crystal & symmetry & system & theory & remark & result \\
\hline
Cr & Pm$\bar{3}$n, #223 & substitutional Zr impurity (ZrCr) (12-fold site), site fraction 1/32 & HSE06 & - & energy of substitution 2.59 eV \\
VIn$_2$MgO$_6$ & R3, #146 & - & r2SCAN & - & lattice constant a 5.270 Å; cell length c 13.94 Å \\
rhombohedral CuScO$_2$ & - & Lu dopant on a Sc site (LuSc), site fraction 1/7 & r2SCAN+D3(BJ) & - & energy of substitution 0.23 eV \\
MoTaS$_3$Te & P2/m, #10 & two-dimensional crystal, 2 layers thick & rVV10 & - & energy of cleavage 0.52 J/m^2 \\
La2Rh4Ge3Si & P-4m2 & - & r2SCAN & - & DOS near E$_F$ (about ±0.4 eV) 0.573 states/eV per atom \\
GaCo$_5$ & C2/m, #12 & - & LDA & - & magnetic moment 1.14 μB per atom \\
Al$_4$W & Cm, #8 & Ge dopant on an Al site (GeAl) (site 2 of 7), site fraction 1/24 & optB88-vdW & - & DOS near E$_F$ (about ±0.4 eV) 0.277 states/eV per atom \\
Fe$_3$Ta$_2$Zr (110) surface & P4/mmm, #123 & d$_{slab}$ = 8.6 Å & PBEsol & - & magnetic moment 0.05 μB per atom \\
Bi$_2$Ag$_9$Y & C2/m, #12 & - & r2SCAN & - & lattice constant a 9.774 Å; b-axis length 5.643 Å; cell length c 9.717 Å \\
RuCr$_2$ & Fd$\bar{3}$m, #227 & - & PBEsol & - & DOS near E$_F$ (about ±0.4 eV) 0.822 states/eV per atom \\
ordered MoSe$_{1.5}$Te$_{0.5}$ & C2/m, #12 & two-dimensional crystal, 2 layers thick & optB88-vdW & - & m$_e$* 0.68 m_0 \\
Pd8AuSn6 & R-3 & neutral Pd interstitial, 30-atom cell, from the pure elements & OFR2 & doubtful: it includes the strain energy of another functional's geometry & formation energy -0.74 eV \\
Nb$_3$Ta$_2$Zr (110) surface & P4/mmm, #123 & d$_{slab}$ = 9.3 Å & PBEsol & - & DOS near E$_F$ (about ±0.2 eV) 1.367 states/eV per atom \\
ZrNbTa2SiGe & Imm2 & - & r2SCAN & - & mass density 10.14 g/cm3; ⟨d$_{NN}$⟩ 2.706 Å; lattice constant a 5.360 Å; b-axis length 5.362 Å; cell length c 14.73 Å; average distance d$_{avg}$ from Ge to the 9 nearest atoms 2.754 Å \\
InBi$_3$S$_6$ & Cm, #8 & Se dopant on a S site (SeS) (site 3 of 6), site fraction 1/18 & HSE06+D3(BJ) & doubtful: it includes the strain energy of another functional's geometry & energy of substitution 0.12 eV \\
NaRbCsAs & P6$_3$mc, #186 & - & r2SCAN & - & mixing energy relative to Rb$_2$NaAs and Cs$_2$NaAs in the P63/mmc structure 6.789 meV per atom \\